Calculated properties

When F6LiNaV (#149) is calculated with PBEsol, the mean atomic volume is 11.3 Å³/atom.
When Sc3Ge4 (Cmcm) is calculated with r2SCAN, the mean atomic volume is 19.0 Å³/atom.